DFT results

Cu2Ni2Zn (space group C2/m, no. 12) by r²SCAN → smallest copper–copper separation d_min 2.47 Å, smallest nickel–nickel separation d_min 2.49 Å, distance between the nearest nickel and zinc atoms 2.50 Å
SrIr2Sn2 (space group I4/mmm) by r²SCAN → distance between the nearest iridium and tin atoms 2.61 Å, distance between the nearest strontium and tin atoms 3.47 Å
CuGaLa2 (space group P4/mmm, no. 123) by r²SCAN → distance between the nearest lanthanum and copper atoms 3.19 Å, distance between the nearest lanthanum and gallium atoms 3.24 Å
Ac2BaN4Ti (space group Cmcm, no. 63) by r²SCAN → distance between the nearest titanium and nitrogen atoms 1.87 Å, distance between the nearest actinium and nitrogen atoms 2.59 Å, distance between the nearest barium and nitrogen atoms 2.97 Å
C20H36Cl2CuN12O8 (space group P-1, no. 2) by r²SCAN+rVV10 → distance between the nearest nitrogen and hydrogen atoms 1.02 Å, distance between the nearest carbon and hydrogen atoms 1.08 Å, distance between the nearest carbon and nitrogen atoms 1.33 Å, smallest nitrogen–nitrogen separation d_min 1.36 Å, distance between the nearest oxygen and chlorine atoms 1.45 Å, distance between the nearest copper and nitrogen atoms 2.01 Å
CoMnPa2O8 (space group I-4) by r²SCAN+U → distance between the nearest cobalt and oxygen atoms 1.88 Å, distance between the nearest manganese and oxygen atoms 1.90 Å, distance between the nearest protactinium and oxygen atoms 2.20 Å
ordered Sr0.5Ca0.5MnO3 (space group Cmmm, no. 65) by r²SCAN+U → distance between the nearest manganese and oxygen atoms 1.87 Å, distance between the nearest calcium and oxygen atoms 2.47 Å, distance between the nearest strontium and oxygen atoms 2.53 Å
Ag2AuMg2 (space group C2/m, no. 12) by r²SCAN → distance between the nearest magnesium and gold atoms 2.79 Å, smallest silver–silver separation d_min 2.84 Å
La2Li3NpSe6 (space group C2/m, no. 12) by r²SCAN+rVV10 → distance between the nearest lithium and selenium atoms 2.83 Å, distance between the nearest neptunium and selenium atoms 2.93 Å, distance between the nearest lanthanum and selenium atoms 2.99 Å
AgGa3Ge2Y3 (space group P-62m, no. 189) by r²SCAN → distance between the nearest silver and gallium atoms 2.73 Å, distance between the nearest gallium and germanium atoms 2.73 Å, distance between the nearest yttrium and silver atoms 2.91 Å
C16H26B2N2O8 (space group P1, no. 1) by r²SCAN+rVV10 → distance between the nearest hydrogen and oxygen atoms 0.99 Å, distance between the nearest hydrogen and nitrogen atoms 1.03 Å, distance between the nearest carbon and hydrogen atoms 1.08 Å, distance between the nearest carbon and oxygen atoms 1.25 Å, distance between the nearest boron and oxygen atoms 1.36 Å, smallest carbon–carbon separation d_min 1.39 Å
MgSn (space group Pmmn, no. 59) by r²SCAN → distance between the nearest magnesium and tin atoms 3.01 Å